Computed values

With GGA-PBE, we obtain for Mg2CdZnO4 in P4mm an average volume per atom of 11.0 Å³/atom.
With GGA-PBEsol, we obtain for Pb3Si5 in Pmm2 (under biaxial strain of +1% in the (001) plane) an average volume per atom of 26.8 Å³/atom.